Simulation summary

Calculations on rhombohedral Mg<sub>2</sub>Ta<sub>2</sub>Ir<sub>3</sub> (#166) with HSE06 yield a density of states within about 0.4 eV of the Fermi level of 0.276 states/eV per atom.